{"formula": "ZrNbB4", "sg": "P6/mmm", "xc": "r2SCAN", "formation energy per atom [eV atom⁻¹]": -0.9}